Calculated properties

When hexagonal Nb3AsP2 [P-6m2, hexagonal] is calculated with HSE06, the bulk modulus is 196 GPa.
When triclinic CdInAlSe3Te [P1, triclinic] (under uniaxial strain of +1.2% in the [100] direction) is calculated with HSE06, the computed band gap is 2.14 eV.
We ran PBEsol on rhombohedral MgZn4S4Te [R3m, rhombohedral] (remark: doubtful: the gap is so narrow that the bands may be inverted) and found that its mean electron mass is 0.15 m_e.
We ran PBEsol on rhombohedral YScCS [R3m, rhombohedral] (remark: without LO-TO splitting) and found that its top optical phonon is 494 cm-1.